Simulation summary

formula	system	theory	remark	reaction energy ΔE for taking up the ligand [eV]
chlorinated monoclinic HfO2(-111), with 9.2 Cl per nm²	reaction Hf* + pyridine(g) → Hf(py)* (py = pyridine) at a top Hf atom (originally bonded to 4 O and 3 Cl), 1.31 nm² cell	rev-vdW-DF2//r2SCAN+rVV10	not checked against measurements; includes the strain of a crowded layer; may include a rearrangement of the surface	-1.95
α-AlF3(01-12) with one extra AlF3 formula unit	reaction AlCl* + F* + SiCl4(g) → AlCl2* + SiFCl3(g) at the added Al atom (originally bonded to 5 F), 1.92 nm² cell	HSE06-D3(BJ)//r2SCAN+rVV10	not checked against measurements; a state may be metastable	-0.07
HfF4(100) surface	reaction Hf* + F* + HCOOH(g) → Hf(HCOO)* + HF(g) at a top Hf atom (originally bonded to 6 F), 1.52 nm² cell	RPBE//r2SCAN+rVV10	not checked against measurements	0.35
clean surface of amorphous Al2O3	reaction Al(CH3COO)* + CH3COOH(g) → Al(CH3COO)2* + H* (on O) at a top Al atom (originally bonded to 3 O), 1.11 nm² cell	ωB97M-V//r2SCAN+rVV10	not checked against measurements; one patch of a glass that a learned potential made	-2.83
amorphous ZrF4	reaction Zr(acac)* + F* + Sn(acac)2(g) → Zr(acac)2* + SnF(acac)(g) at a top Zr atom (originally bonded to 6 F), 1.39 nm² cell	RPBE//r2SCAN+rVV10	not checked against measurements; a state may be metastable; crowded by its periodic images; one site of one small amorphous model	0.49
(010) surface of fluorinated β-Ga2O3, 11.6 F atoms/nm²	reaction Ga(hfac)* + F* + Hhfac(g) → Ga(hfac)2* + HF(g) at a top Ga atom (originally bonded to 3 F and 2 O), 1.37 nm² cell	RPBE//r2SCAN+rVV10	not checked against measurements; a state may be metastable; the surface is metastable, as it has a lower form	2.07
(100) surface of β-ZrF4 with one ZrF4 unit added	reaction Zr(C2H5)* + F* + Zn(C2H5)2(g) → Zr(C2H5)2* + ZnF(C2H5)(g) at the added Zr atom (originally bonded to 6 F), 1.54 nm² cell	HSE06-D3(BJ)//r2SCAN+rVV10	not checked against measurements	0.99
ZnF2(110) surface	reaction Zn* + F* + SiBr4(g) → ZnBr* + SiFBr3(g) at a top Zn atom (originally bonded to 5 F), 1.65 nm² cell	RPBE//r2SCAN+rVV10	not checked against measurements	-0.66
fluorinated wurtzite ZnO(10-10), with 11.9 F per nm²	reaction Zn* + PMe3(g) → Zn(PMe3)* at a top Zn atom (originally bonded to 4 F and 1 O), 1.34 nm² cell	ωB97M-V//r2SCAN+rVV10	not checked against measurements; a state may be metastable; the surface is metastable, as it has a lower form	-1.29
amorphous-state AlOF	reaction Al* + NH3(g) → Al(NH3)* at a top Al atom (originally bonded to 4 F and 2 O), in a rebuilt form of the surface, 1.39 nm² cell	ωB97M-V//r2SCAN+rVV10	not checked against measurements; a state may be metastable; one site of one small amorphous model	-1.22